{"compound": "gas-phase reaction Ba(OEt)2 → Ba(OH)(OEt) + C2H4", "method": "ωB97M(2)//PBE0-D3(BJ)", "remark": "not checked against measurements", "one-step enthalpy of the transition state relative to the reactants at 298 K [kJ mol⁻¹]": 250.5}
{"compound": "gas-phase reaction Ta(OMe)5 → TaH(OMe)4 + HCHO", "method": "PBE0-D3(BJ)", "remark": "not checked against measurements; the saddle lies below the separated products", "one-step enthalpy of the transition state relative to the reactants at 298 K [kJ mol⁻¹]": 208.4, "entropy of activation at 298 K and 1 bar (one step) [J/(mol K)]": 5}
{"compound": "the gas-phase reaction SiH3(NEt2) + H2O → SiH3(OH) + HNEt2", "method": "ωB97M-V//PBE0-D3(BJ)", "remark": "not checked against measurements; the barrier from the reactants' complex may be much higher", "one-step enthalpic barrier at 298 K, measured from the isolated reactants [kJ mol⁻¹]": 62.5, "activation Gibbs energy ΔG‡ at 298 K and 1 bar for a single step, with separated reactants as the zero of energy [kJ mol⁻¹]": 113, "activation Gibbs energy ΔG‡ at 500 K and 1 bar for a single step, with separated reactants as the zero of energy [kJ mol⁻¹]": 147, "activation Gibbs energy ΔG‡ at 700 K and 1 bar for a single step, with separated reactants as the zero of energy [kJ mol⁻¹]": 180}
{"compound": "gas-phase ligand exchange Al(CH3CH(CH3)O)(CH3)2 + Si2H6 → AlH(CH3CH(CH3)O)(CH3) + CH3SiH2SiH3", "method": "PW6B95-D3(BJ)//ωB97X-D3(BJ)", "remark": "not checked against measurements", "H(TS) − H(separated reactants) at 298 K on the singlet (S = 0) surface [kJ mol⁻¹]": 85.7}
{"compound": "gas-phase reaction Si(OEt)4 → Si(OH)(OEt)3 + C2H4", "method": "ωB97M-V//PBE0-D3(BJ)", "remark": "not checked against measurements", "one-step enthalpy of the transition state relative to the reactants at 298 K [kJ mol⁻¹]": 261.1, "one-step activation free energy at 298 K and 1 bar [kJ mol⁻¹]": 256, "one-step activation free energy at 500 K and 1 bar [kJ mol⁻¹]": 252, "one-step activation free energy at 700 K and 1 bar [kJ mol⁻¹]": 248}
{"compound": "gas-phase reaction HfI4 + Si(NH2)3 → HfI3 + SiI(NH2)3", "system": "second reactant: a molecular model of a K centre, which is a threefold Si with an unpaired electron; surface modeled: silicon nitride", "method": "PBE0-D3(BJ)//ωB97X-D3(BJ)", "remark": "not checked against measurements; the saddle lies below the separated products; another of the model's groups binds in the highest saddle, which may lie too low; strong spin-orbit coupling is left out", "doublet TS enthalpy relative to isolated reactants (T = 298 K) [kJ mol⁻¹]": -93.4}
{"compound": "oxidative addition Co(CO)3(g) + N2H4(g) → Co(NH2)2(CO)3(g)", "method": "CCSD(T)//ωB97X-D3(BJ)", "remark": "the same calculation in ωB97M-V missed its lab check on activation energies; a large T1 diagnostic; its basis overbinds saddles with such heavy atoms, so the barrier is probably too low", "doublet TS enthalpy relative to isolated reactants (T = 298 K) [kJ mol⁻¹]": 45.0}
{"compound": "gas-phase reaction Cd(NMe2)2 → CdH(NMe2) + MeN=CH2", "method": "ωB97M-V//PBE0-D3(BJ)", "remark": "not checked against measurements", "one-step enthalpy of the transition state relative to the reactants at 298 K [kJ mol⁻¹]": 171.9, "one-step activation free energy at 298 K and 1 bar [kJ mol⁻¹]": 173, "one-step activation free energy at 500 K and 1 bar [kJ mol⁻¹]": 173, "one-step activation free energy at 700 K and 1 bar [kJ mol⁻¹]": 173}